DFT results

LDA on r²SCAN+rVV10 geometries run on isolated slab with 6 metal-atom layers built from bulk P42/nmc HfO2 in the (101) orientation, indexed on a 3.6 × 3.6 × 5.2 Å cell, 1×2 cell, bare, doped with 2 Y for Hf and 1 O vacancy per 89 Å² cell, dopants in the second cation layer (remark: not checked against measurements; the doped film is only metastable) finished: solution energy (taking up bixbyite Y2O3 and giving off monoclinic HfO2) = -0.642 eV per Y, change on doping in the vacuum-level step (face near the dopants minus far face) = -0.33 eV